{"formula": "ilmenite-type MgGeO3", "xc": "r²SCAN+D3(BJ)", "lowest zone-center optical phonon frequency (negative if imaginary) [cm^-1]": 207.0, "mean high-frequency relative permittivity": 3.369, "orientationally averaged refractive index in the long-wavelength limit": 1.835, "n_e − n_o": -0.080, "expt.": "MgGeO3 (phase not stated): refractive index 1.755 (at 589 nm, middle principal value)"}
{"formula": "PdHfGeSi", "sg": "Pmn2_1", "xc": "r2SCAN", "mean atomic volume [A^3/atom]": 17}